Relaxed structures from a DFT study of interstitial Na at the C core of the Frank partial of vacancy type in SiC (P63mc)

They can include metastable forms and reference structures, such as a clean host or a free molecule. Learned potentials proposed many of the starting structures, and made any amorphous part.

The defect in the dipole's cell (C360NaSi360, charge -1), relaxed in r2SCAN:
721
Lattice="15.9459 -19.0004 0.0069 16.0182 19.0004 0.1043 0 0 12.3107" pbc="T T T"
Si 16 -5.93 0.044
C 10.752 -3.733 0.029
Si 12.584 -3.354 0.047
Si 9.347 1.058 0.048
C 8.984 2.879 0.042
Si 7.1 5.775 0.039
C 19.494 -6.535 0.054
Si 21.248 -5.858 0.059
C 16.06 -4.062 0.061
C 21.268 -3.993 0.073
Si 17.817 -3.435 0.074
C 17.9 -1.564 0.1
C 12.764 -1.531 0.067
Si 11.064 -0.888 0.058
Si 16.16 -0.939 0.087
Si 21.369 -0.911 0.121
C 11.138 0.911 0.062
C 16.137 0.927 0.107
Si 14.399 1.541 0.083
C 14.291 3.403 0.075
C 19.487 3.422 0.115
Si 10.736 3.739 0.055
Si 21.242 3.99 0.123
Si 16.028 4.053 0.09
C 10.686 5.6 0.055
C 21.271 5.849 0.097
C 16.008 5.928 0.084
Si 12.456 6.368 0.067
Si 17.768 6.574 0.092
C 12.47 8.248 0.065
C 17.771 8.468 0.085
Si 19.538 1.552 0.171
C 21.274 0.917 0.266
C 7.442 -0.511 0.888
C 25.257 0.462 1.347
C 16.749 -16.736 1.526
C 13.225 -14.039 1.523
Si 15.021 -13.482 1.539
C 9.73 -11.111 1.529
Si 13.286 -10.827 1.545
C 7.953 -8.404 1.523
Si 11.528 -8.164 1.542
C 11.55 -6.291 1.548
C 6.194 -5.663 1.525
Si 8.008 -5.211 1.545
C 2.65 -2.877 1.515
Si 4.503 -2.257 1.523
Si 24.237 -1.104 1.529
C 4.375 -0.298 1.508
C 8.827 -0.091 1.465
Si 0.739 0.336 1.5
Si 27.178 0.529 1.496
C 6.261 2.478 1.531
Si 2.623 2.915 1.535
C 18.594 -14.163 1.557
Si 20.374 -13.448 1.571
C 15.042 -11.566 1.554
C 20.39 -11.538 1.581
Si 18.6 -10.968 1.571
C 18.603 -9.076 1.578
C 13.279 -8.941 1.554
C 23.932 -8.74 1.589
Si 16.836 -8.448 1.571
Si 22.127 -8.293 1.589
C 16.861 -6.563 1.583
C 22.13 -6.428 1.596
Si 18.624 -5.93 1.594
Si 13.363 -5.846 1.568
Si 23.877 -5.707 1.59
C 18.667 -4.059 1.61
C 13.438 -4 1.584
C 23.855 -3.887 1.586
Si 15.212 -3.424 1.6
Si 20.413 -3.4 1.618
C 8.045 -3.318 1.578
Si 9.859 -3.037 1.569
Si 25.507 -2.976 1.587
C 29.112 -2.936 1.58
C 15.32 -1.561 1.623
C 10.043 -1.205 1.57
Si 13.594 -0.929 1.61
Si 18.748 -0.935 1.647
C 30.861 -0.303 1.585
C 13.597 0.916 1.627
Si 11.857 1.49 1.613
C 27.355 2.517 1.581
Si 29.174 3.027 1.605
Si 8.017 3.329 1.57
C 11.678 3.309 1.601
C 16.892 3.437 1.635
Si 23.87 3.797 1.573
Si 13.406 3.98 1.613
Si 18.636 4.056 1.649
C 8.016 5.236 1.578
C 23.928 5.64 1.592
C 13.369 5.834 1.609
C 18.637 5.932 1.634
Si 25.748 5.997 1.613
Si 9.77 6.094 1.591
Si 15.123 6.533 1.62
Si 20.412 6.51 1.633
C 9.798 7.98 1.592
Si 7.984 8.383 1.584
C 15.126 8.421 1.615
C 20.419 8.392 1.625
Si 23.994 8.715 1.621
Si 13.332 8.936 1.605
Si 18.661 9.086 1.623
C 13.326 10.838 1.597
C 18.654 10.987 1.617
Si 11.518 11.295 1.589
Si 22.22 11.427 1.627
Si 16.872 11.641 1.609
C 11.505 13.211 1.584
C 16.86 13.565 1.602
Si 13.227 14.085 1.585
Si 18.666 14.196 1.614
Si 14.971 16.756 1.588
C 20.507 -1.541 1.653
Si 6.12 0.516 1.683
C 18.7 0.928 1.697
Si 16.96 1.56 1.656
C 22.085 3.359 1.667
Si 22.164 1.516 1.846
Si 24.473 1.273 2.83
C 14.023 -16.69 3.041
C 1.652 -0.309 3.042
Si 3.461 0.335 3.046
Si 15.852 -16.087 3.064
C 15.9 -14.162 3.079
Si 17.697 -13.533 3.096
Si 12.375 -13.303 3.062
C 17.714 -11.617 3.107
C 12.385 -11.394 3.08
Si 15.941 -10.962 3.097
Si 21.262 -10.862 3.123
Si 10.64 -10.585 3.07
C 15.946 -9.071 3.106
C 21.26 -8.978 3.126
C 10.617 -8.705 3.077
Si 14.19 -8.373 3.096
Si 19.481 -8.421 3.121
Si 24.807 -8.039 3.129
Si 8.866 -7.884 3.061
C 14.221 -6.5 3.106
C 19.495 -6.536 3.132
C 24.81 -6.168 3.129
C 8.873 -6.01 3.063
Si 16 -5.93 3.122
Si 21.248 -5.858 3.137
Si 10.693 -5.607 3.085
Si 26.532 -5.27 3.129
Si 5.353 -4.931 3.064
C 16.059 -4.062 3.138
C 10.767 -3.751 3.098
Si 12.59 -3.362 3.121
Si 23.003 -3.313 3.123
C 26.501 -3.341 3.125
C 5.398 -2.972 3.08
Si 28.162 -2.336 3.113
C 12.744 -1.535 3.137
C 23.166 -1.418 3.097
Si 11.033 -0.91 3.122
C 28.049 -0.273 3.062
Si 29.941 0.356 3.115
Si 9.201 0.94 3.063
C 11.035 0.887 3.123
C 3.542 2.281 3.074
C 8.959 2.826 3.103
Si 5.344 3.035 3.082
C 24.688 3.09 3.093
Si 26.534 3.32 3.125
Si 10.715 3.717 3.13
C 5.345 4.955 3.106
C 26.595 5.239 3.149
C 10.678 5.587 3.131
Si 7.108 5.764 3.118
Si 23.07 6.324 3.141
Si 12.45 6.362 3.144
C 7.125 7.669 3.121
C 12.469 8.244 3.142
Si 10.662 8.676 3.133
C 10.67 10.56 3.128
C 15.983 10.983 3.146
Si 14.183 11.55 3.136
C 14.157 13.492 3.127
Si 15.941 14.191 3.137
C 15.904 16.12 3.132
Si 17.728 16.761 3.146
C 21.268 -3.994 3.151
Si 17.816 -3.436 3.152
Si 7.286 -2.552 3.246
C 17.898 -1.564 3.18
Si 16.157 -0.939 3.167
Si 21.369 -0.911 3.199
C 16.134 0.927 3.191
Si 14.393 1.54 3.17
Si 19.539 1.552 3.25
C 14.289 3.402 3.157
C 19.487 3.422 3.194
Si 21.242 3.99 3.201
Si 16.026 4.053 3.17
C 21.271 5.849 3.174
C 16.007 5.928 3.162
Si 17.768 6.573 3.169
C 23.076 8.192 3.156
C 17.771 8.467 3.162
Si 21.325 8.957 3.162
Si 15.995 9.079 3.154
C 21.315 10.844 3.161
Si 19.555 11.599 3.158
C 19.554 13.522 3.156
C 21.275 0.917 3.344
Si 6.159 0.446 3.984
C 7.45 -0.917 4.409
C 25.258 0.461 4.425
C 16.758 -16.74 4.605
C 18.6 -14.173 4.636
C 13.225 -14.041 4.6
Si 15.021 -13.483 4.617
C 15.042 -11.568 4.632
C 9.732 -11.115 4.607
Si 18.603 -10.976 4.649
Si 13.288 -10.83 4.622
C 13.281 -8.944 4.631
Si 16.838 -8.451 4.649
C 7.955 -8.419 4.601
Si 11.531 -8.172 4.62
C 11.556 -6.299 4.626
Si 13.366 -5.849 4.645
C 6.192 -5.697 4.603
Si 8.033 -5.342 4.619
Si 9.891 -3.099 4.645
C 2.633 -2.89 4.588
Si 4.47 -2.302 4.585
Si 24.237 -1.104 4.606
C 4.409 -0.313 4.559
C 8.81 -0.215 4.596
Si 0.753 0.334 4.582
Si 27.179 0.529 4.574
C 6.296 2.364 4.601
Si 2.635 2.907 4.615
Si 8.022 3.287 4.642
Si 20.386 -13.476 4.657
C 20.395 -11.556 4.661
C 18.605 -9.081 4.655
C 23.933 -8.744 4.667
Si 22.128 -8.295 4.666
C 16.861 -6.565 4.66
C 22.131 -6.429 4.674
Si 18.624 -5.931 4.672
Si 23.878 -5.708 4.667
C 18.666 -4.06 4.688
C 13.44 -4.003 4.661
C 23.856 -3.888 4.664
C 8.104 -3.519 4.652
Si 15.212 -3.425 4.677
Si 20.412 -3.4 4.695
Si 25.508 -2.977 4.664
C 29.113 -2.936 4.658
C 15.307 -1.56 4.698
C 20.506 -1.541 4.731
C 10.05 -1.258 4.662
Si 13.576 -0.934 4.684
Si 18.747 -0.935 4.725
C 30.87 -0.303 4.665
C 13.553 0.912 4.697
Si 11.794 1.47 4.678
Si 16.96 1.56 4.734
C 27.355 2.517 4.658
Si 29.174 3.026 4.683
C 11.658 3.294 4.676
C 16.892 3.437 4.713
C 22.085 3.359 4.745
Si 23.87 3.797 4.651
Si 13.392 3.972 4.69
Si 18.636 4.056 4.727
C 8.021 5.208 4.654
C 23.927 5.64 4.67
C 13.362 5.827 4.686
C 18.637 5.932 4.712
Si 25.748 5.994 4.69
Si 9.769 6.083 4.668
Si 15.118 6.529 4.697
Si 20.412 6.509 4.711
C 9.798 7.972 4.67
Si 7.985 8.376 4.662
C 15.124 8.418 4.692
C 20.419 8.389 4.703
Si 23.993 8.705 4.699
Si 13.33 8.933 4.682
Si 18.66 9.082 4.7
C 13.326 10.836 4.675
C 18.653 10.982 4.695
Si 11.519 11.294 4.667
Si 22.211 11.402 4.705
Si 16.869 11.636 4.686
C 11.505 13.211 4.662
C 16.855 13.56 4.68
Si 13.227 14.085 4.663
Si 18.658 14.182 4.692
Si 14.972 16.756 4.666
C 18.699 0.929 4.776
Si 22.166 1.516 4.923
Si 24.474 1.273 5.907
C 14.024 -16.69 6.117
Si 15.853 -16.088 6.14
Si 12.376 -13.304 6.14
Si 10.643 -10.592 6.149
Si 8.872 -7.912 6.147
Si 5.349 -4.946 6.14
C 5.384 -2.984 6.146
Si 7.323 -2.634 6.145
C 1.688 -0.312 6.126
C 28.05 -0.273 6.139
Si 3.505 0.351 6.149
C 15.901 -14.164 6.156
Si 17.697 -13.536 6.171
C 17.713 -11.621 6.183
C 12.387 -11.397 6.158
Si 15.941 -10.964 6.174
Si 21.266 -10.866 6.197
C 15.946 -9.072 6.183
C 21.263 -8.981 6.201
C 10.623 -8.715 6.157
Si 14.19 -8.374 6.175
Si 19.482 -8.423 6.198
Si 24.807 -8.04 6.206
C 14.22 -6.5 6.186
C 19.496 -6.538 6.209
C 24.811 -6.168 6.206
C 8.889 -6.053 6.152
Si 16 -5.931 6.2
Si 21.249 -5.859 6.214
Si 10.701 -5.625 6.17
Si 26.532 -5.271 6.206
C 16.058 -4.062 6.216
C 21.268 -3.994 6.228
C 10.779 -3.77 6.185
Si 12.596 -3.369 6.203
Si 17.815 -3.435 6.229
Si 23.003 -3.314 6.201
C 26.501 -3.341 6.202
Si 28.162 -2.336 6.19
C 12.742 -1.541 6.222
C 23.167 -1.418 6.174
Si 11.03 -0.925 6.212
Si 16.151 -0.939 6.243
Na 6.074 -0.492 6.171
Si 29.942 0.356 6.192
Si 9.162 0.903 6.201
C 11.001 0.871 6.215
Si 14.376 1.537 6.238
C 3.556 2.27 6.158
C 8.941 2.804 6.196
Si 5.379 2.929 6.176
C 24.688 3.09 6.171
Si 26.534 3.32 6.203
C 14.283 3.399 6.23
Si 10.703 3.708 6.21
Si 16.022 4.051 6.246
C 5.365 4.896 6.182
C 26.595 5.238 6.228
C 10.674 5.58 6.21
Si 7.112 5.742 6.194
C 16.005 5.926 6.239
Si 23.07 6.322 6.221
Si 12.447 6.358 6.222
Si 17.766 6.572 6.247
C 7.126 7.656 6.197
C 12.468 8.242 6.22
C 23.076 8.19 6.238
C 17.771 8.465 6.24
Si 10.661 8.673 6.21
Si 21.324 8.951 6.243
Si 15.994 9.076 6.232
C 10.67 10.558 6.205
C 21.312 10.836 6.243
C 15.983 10.981 6.225
Si 14.183 11.549 6.214
Si 19.553 11.592 6.236
C 14.157 13.492 6.205
C 19.55 13.515 6.233
Si 15.941 14.19 6.215
C 15.906 16.121 6.211
Si 17.732 16.758 6.228
C 17.893 -1.563 6.256
Si 21.37 -0.911 6.276
C 16.122 0.927 6.262
Si 19.541 1.552 6.326
C 19.488 3.422 6.271
Si 21.242 3.99 6.279
C 21.27 5.848 6.252
C 21.277 0.917 6.421
C 25.258 0.462 7.502
C 16.758 -16.74 7.68
C 18.6 -14.173 7.709
C 13.225 -14.041 7.678
Si 15.021 -13.483 7.694
Si 20.387 -13.476 7.717
C 15.042 -11.568 7.709
C 20.395 -11.556 7.727
C 9.732 -11.115 7.686
Si 18.603 -10.976 7.723
Si 13.288 -10.83 7.701
C 18.605 -9.081 7.732
C 13.281 -8.944 7.71
C 23.933 -8.744 7.743
Si 16.838 -8.451 7.726
C 7.954 -8.419 7.688
Si 22.128 -8.295 7.742
Si 11.531 -8.172 7.702
C 16.861 -6.565 7.738
C 11.556 -6.299 7.714
Si 18.624 -5.931 7.748
Si 13.365 -5.849 7.727
C 6.192 -5.696 7.679
Si 23.878 -5.708 7.745
Si 8.033 -5.338 7.68
C 13.44 -4.003 7.745
C 23.856 -3.888 7.741
C 8.102 -3.511 7.657
Si 9.89 -3.097 7.724
Si 25.508 -2.977 7.742
C 2.633 -2.89 7.666
C 29.113 -2.936 7.736
Si 4.47 -2.304 7.704
Si 24.238 -1.104 7.684
C 4.41 -0.311 7.747
C 30.871 -0.303 7.738
Si 0.753 0.334 7.66
Si 27.179 0.529 7.651
C 27.355 2.517 7.735
Si 2.635 2.907 7.696
Si 8.023 3.288 7.746
Si 23.87 3.797 7.729
C 8.021 5.208 7.739
C 23.927 5.64 7.749
Si 9.769 6.083 7.748
C 9.798 7.972 7.747
Si 7.985 8.376 7.736
Si 11.519 11.294 7.744
C 11.505 13.211 7.739
Si 13.227 14.085 7.741
Si 14.972 16.756 7.744
C 22.131 -6.429 7.751
C 18.666 -4.06 7.765
Si 15.211 -3.425 7.758
Si 20.412 -3.4 7.772
C 15.307 -1.56 7.777
C 20.506 -1.541 7.807
C 10.051 -1.256 7.76
Si 13.576 -0.934 7.766
Si 18.747 -0.935 7.8
C 8.813 -0.21 7.8
C 13.554 0.912 7.771
C 18.7 0.929 7.849
Si 11.794 1.47 7.757
Si 16.96 1.56 7.804
C 6.297 2.367 7.756
Si 29.175 3.026 7.76
C 11.658 3.293 7.75
C 16.892 3.437 7.787
C 22.085 3.359 7.823
Si 13.392 3.971 7.765
Si 18.636 4.056 7.803
C 13.362 5.827 7.764
C 18.637 5.932 7.789
Si 25.748 5.994 7.769
Si 15.118 6.529 7.774
Si 20.412 6.509 7.79
C 15.124 8.418 7.77
C 20.419 8.389 7.785
Si 23.993 8.705 7.783
Si 13.33 8.933 7.76
Si 18.66 9.082 7.78
C 13.326 10.836 7.753
C 18.652 10.981 7.775
Si 22.212 11.402 7.784
Si 16.869 11.636 7.765
C 16.855 13.56 7.758
Si 18.658 14.181 7.77
C 7.447 -0.903 7.959
Si 22.166 1.516 8.001
Si 6.159 0.452 8.36
Si 24.474 1.273 8.985
Si 7.28 -2.551 9.061
C 14.023 -16.69 9.194
Si 15.852 -16.087 9.217
C 15.9 -14.162 9.232
Si 17.697 -13.533 9.247
Si 12.375 -13.302 9.218
C 12.385 -11.394 9.236
Si 10.64 -10.585 9.228
C 10.617 -8.705 9.237
Si 8.865 -7.883 9.232
C 8.872 -6.009 9.239
Si 5.352 -4.933 9.216
C 5.394 -2.976 9.212
C 1.652 -0.31 9.209
C 28.049 -0.273 9.216
C 3.542 2.281 9.242
C 24.689 3.09 9.249
C 17.714 -11.617 9.259
Si 15.941 -10.962 9.251
Si 21.262 -10.862 9.27
C 15.946 -9.071 9.261
C 21.26 -8.978 9.277
Si 14.19 -8.373 9.254
Si 19.481 -8.421 9.275
Si 24.807 -8.039 9.283
C 14.221 -6.5 9.266
C 19.495 -6.536 9.286
C 24.811 -6.168 9.283
Si 16 -5.93 9.278
Si 21.249 -5.858 9.291
Si 10.692 -5.606 9.253
Si 26.532 -5.27 9.284
C 16.059 -4.062 9.295
C 21.268 -3.994 9.305
C 10.766 -3.751 9.272
Si 12.589 -3.362 9.285
Si 17.816 -3.436 9.307
Si 23.003 -3.313 9.278
C 26.501 -3.341 9.28
Si 28.162 -2.336 9.268
C 17.898 -1.564 9.332
C 12.745 -1.535 9.307
C 23.166 -1.418 9.252
Si 11.034 -0.91 9.303
Si 16.157 -0.939 9.318
Si 3.46 0.334 9.251
Si 29.941 0.357 9.268
Si 9.203 0.941 9.339
C 11.036 0.887 9.31
C 16.134 0.927 9.333
Si 14.394 1.54 9.306
C 8.959 2.826 9.29
Si 5.345 3.033 9.271
Si 26.535 3.32 9.281
C 14.289 3.401 9.304
C 19.487 3.422 9.348
Si 10.715 3.717 9.292
Si 16.026 4.053 9.321
C 5.345 4.954 9.259
C 26.595 5.239 9.306
C 10.678 5.586 9.29
Si 7.108 5.764 9.27
C 21.271 5.849 9.331
C 16.007 5.927 9.316
Si 23.07 6.324 9.301
Si 12.45 6.361 9.3
Si 17.768 6.573 9.325
C 7.125 7.668 9.273
C 12.469 8.244 9.298
C 23.075 8.192 9.319
C 17.771 8.467 9.319
Si 10.662 8.676 9.287
Si 21.325 8.957 9.324
Si 15.995 9.078 9.31
C 10.67 10.559 9.282
C 21.315 10.844 9.325
C 15.983 10.983 9.303
Si 14.183 11.55 9.292
Si 19.555 11.598 9.315
C 14.157 13.492 9.283
C 19.554 13.521 9.31
Si 15.941 14.19 9.294
C 15.904 16.12 9.289
Si 17.728 16.761 9.309
Si 21.369 -0.911 9.353
Si 19.539 1.552 9.402
Si 21.242 3.99 9.356
C 21.275 0.917 9.498
C 25.258 0.462 10.579
C 8.042 -3.319 10.737
C 2.648 -2.878 10.74
Si 0.738 0.336 10.742
Si 6.124 0.51 10.664
Si 27.178 0.529 10.728
C 16.749 -16.736 10.759
C 18.594 -14.163 10.788
C 13.225 -14.039 10.755
Si 15.021 -13.482 10.771
Si 20.374 -13.448 10.802
C 15.042 -11.566 10.787
C 20.39 -11.538 10.807
C 9.73 -11.111 10.764
Si 18.599 -10.968 10.801
Si 13.286 -10.827 10.778
C 18.603 -9.076 10.81
C 13.279 -8.941 10.788
C 23.932 -8.74 10.821
C 7.953 -8.404 10.765
Si 16.836 -8.448 10.804
Si 22.127 -8.293 10.82
Si 11.528 -8.164 10.78
C 16.861 -6.563 10.816
C 22.13 -6.428 10.829
C 11.55 -6.291 10.791
Si 18.624 -5.93 10.826
Si 13.363 -5.846 10.805
C 6.193 -5.664 10.758
Si 23.877 -5.707 10.822
Si 8.007 -5.21 10.755
C 18.667 -4.059 10.842
C 13.437 -4 10.823
C 23.855 -3.887 10.819
Si 15.212 -3.424 10.835
Si 9.856 -3.036 10.801
Si 25.507 -2.976 10.819
C 29.112 -2.936 10.814
Si 4.499 -2.261 10.764
Si 24.237 -1.104 10.761
Si 13.594 -0.929 10.841
C 4.373 -0.304 10.794
C 30.861 -0.303 10.819
C 13.598 0.915 10.841
Si 11.858 1.49 10.825
C 6.263 2.473 10.828
C 27.355 2.517 10.813
Si 2.624 2.916 10.775
Si 29.174 3.027 10.837
Si 8.018 3.328 10.818
C 11.678 3.309 10.826
Si 23.87 3.797 10.807
Si 13.406 3.98 10.841
C 8.016 5.235 10.815
C 23.928 5.64 10.827
C 13.369 5.834 10.841
Si 25.748 5.996 10.847
Si 9.77 6.093 10.825
C 9.798 7.979 10.825
Si 7.984 8.382 10.815
C 15.126 8.421 10.848
Si 13.332 8.936 10.837
C 13.326 10.838 10.83
Si 11.518 11.295 10.822
Si 16.872 11.641 10.843
C 11.505 13.211 10.817
C 16.859 13.564 10.836
Si 13.227 14.085 10.819
Si 18.665 14.194 10.847
Si 14.971 16.756 10.823
Si 20.413 -3.4 10.85
C 15.32 -1.561 10.853
C 20.507 -1.541 10.885
C 10.044 -1.204 10.852
Si 18.748 -0.935 10.878
C 8.833 -0.091 10.934
C 18.7 0.928 10.927
Si 16.961 1.56 10.883
C 16.892 3.437 10.865
C 22.085 3.359 10.9
Si 18.636 4.056 10.881
C 18.637 5.932 10.867
Si 15.123 6.533 10.852
Si 20.412 6.51 10.868
C 20.419 8.392 10.862
Si 23.994 8.715 10.861
Si 18.661 9.086 10.858
C 18.654 10.987 10.854
Si 22.219 11.426 10.862
Si 22.164 1.516 11.079
C 7.444 -0.517 11.497
Si 24.474 1.273 12.063
C 14.021 -16.689 12.273
Si 15.848 -16.085 12.296
C 15.899 -14.16 12.311
Si 17.694 -13.529 12.327
Si 12.375 -13.301 12.296
C 17.713 -11.614 12.338
C 12.383 -11.391 12.314
Si 15.94 -10.961 12.329
Si 10.636 -10.578 12.304
C 15.945 -9.07 12.339
C 10.61 -8.693 12.313
Si 14.189 -8.372 12.33
Si 8.857 -7.852 12.302
C 14.221 -6.499 12.341
C 8.855 -5.957 12.306
Si 10.685 -5.588 12.324
Si 5.361 -4.897 12.296
C 5.39 -2.937 12.301
Si 7.234 -2.34 12.311
Si 28.16 -2.336 12.346
C 23.166 -1.417 12.33
C 1.656 -0.303 12.281
C 28.046 -0.273 12.294
Si 3.478 0.344 12.303
Si 29.935 0.356 12.347
C 3.536 2.291 12.313
Si 5.332 3.049 12.331
C 24.689 3.089 12.326
C 5.335 4.974 12.337
Si 21.26 -10.856 12.352
C 21.259 -8.974 12.357
Si 19.479 -8.418 12.353
Si 24.807 -8.038 12.362
C 24.81 -6.167 12.361
Si 26.531 -5.27 12.362
Si 23.003 -3.313 12.356
C 26.5 -3.341 12.358
Si 26.535 3.32 12.358
C 26.595 5.24 12.383
Si 23.069 6.325 12.376
C 7.123 7.677 12.352
C 23.075 8.194 12.393
Si 10.662 8.678 12.365
Si 21.326 8.962 12.398
Si 15.995 9.08 12.387
C 10.67 10.561 12.36
C 21.317 10.853 12.399
C 15.984 10.985 12.38
Si 14.184 11.551 12.369
Si 19.56 11.608 12.392
C 14.158 13.494 12.361
C 19.562 13.535 12.389
Si 15.943 14.193 12.371
C 15.909 16.122 12.366
Si 17.738 16.768 12.383
